Calculated properties

alpha-Al2O3 (R-3c), Zn on Al's site next to Zn on Al's site, charge 0, spin 1, about Ci symmetry, nucleus: Zn with 6 O at 1.91 to 2.16 Å, part of the defect, 1.98 Å from the atom with the most spin, mean of 2 alike / DFT-HSE06 (remark: HSE06, which gave the structure, may spread the hole too far; the sign means little, as η is near 1) / quadrupole coupling constant of ⁶⁷Zn: -14.2 MHz / nuclear quadrupole coupling asymmetry η: 0.98